First-principles data

rev-vdW-DF2 predicts that Ru(PhEt)(chd) adsorbed on Ru(0001) precovered with 7.5 NH per nm² (1.59 nm² cell, PhEt: ethylbenzene, chd: 1,3-cyclohexadiene) has a d_max(C-C) within the adsorbate of 1.53 Å and a d_max(Ru-C) within the adsorbate of 2.26 Å. rev-vdW-DF2 gives cyclo[CH2CH2CH2CHCH] adsorbed on Al-terminated Al3Ti(110) a d_max(C-C) within the adsorbate of 1.55 Å.